DFT results

hexagonal intermetallic Ru2Cu (P-6m2) | DFT-PBEsol | atomic volume: 12.9 Å^3/atom
orthorhombic rubidium gold bromide Rb3AuBr2 (Immm) | DFT-r2SCAN | atomic volume: 41.8 Å^3/atom